Crystal, Symmetry, Case, Theory, Electronic density of states near the Fermi level (within about 0.4 eV) [states/eV per atom], Spin polarization near E_F [%], Largest on-site spin moment [μ_B]
rhombohedral Mn2FeTe3, No. 155, "ε_biax = -2.25% in the (0001) plane, all other strains zero", LDA, 1.171, -43.36, 3.267